Calculated properties

- Al in place of Si at the Σ = 5 (310) symmetric tilt grain boundary (tilt axis [001]) in fluorite NiSi₂, Γ = 1/0.92 atoms/nm²: RPBE (remark: not checked against measurements) segregation energy at the most stable site, relative to a substitutional site in bulk NiSi₂ (negative = favorable segregation) 0.00 eV